{"formula": "GeC3", "sg": "Pmm2", "xc": "PBE+D3(BJ)", "density ρ [g/cm3]": 3.859, "⟨d_NN⟩ [Å]": 1.539, "lattice parameter a [Å]": 2.802, "b [Å]": 6.567, "unit-cell edge length c [Å]": 5.082, "avg. NN distance at the Ge site (3 neighbors) [Å]": 1.831}
{"formula": "ordered Hf1.5Zr0.5N", "sg": "Amm2", "case": "+2.4% uniaxial strain parallel to [001]", "xc": "GGA-PBE", "DOS near E_F (about ±0.2 eV) [states/eV per atom]": 0.434}
{"formula": "TaVO5", "sg": "Pmn21", "case": "+1.6% biaxial strain in the (010) plane", "xc": "WC", "strain energy [meV/atom]": 6.721, "⟨σ_∥⟩ (tension positive) [GPa]": 4.941}
{"formula": "InBN2", "sg": "Pmm2", "xc": "TPSS", "remark": "doubtful: the gap is so narrow that the bands may be inverted", "m_e* [m_e]": 0.17}
{"formula": "magnesium germanium nitride (MgGeN2)", "sg": "P3m1", "case": "under an applied pressure of 4 GPa", "xc": "PET-OMat-S (machine-learned potential)", "remark": "without LO-TO splitting", "top zone-centre optical mode [cm⁻¹]": 805}
{"formula": "tetragonal barium metatitanate", "xc": "r²SCAN", "relative energy vs. the Amm2 polymorph [meV/atom]": 1.57}
{"formula": "L12 TiCo3", "xc": "AM05", "DOS near E_F (about ±0.2 eV) [states/eV per atom]": 1.388, "spin polarisation of the electronic states near the Fermi level [%]": -36.51, "max. atomic spin moment m_s [μ_B]": 0.871}
{"formula": "Lu2Ge2O5", "sg": "P-3m1", "case": "under an applied pressure of 6 GPa", "xc": "BLYP", "direction-averaged hole mass m_h (harmonic mean) [m_e]": 1.675}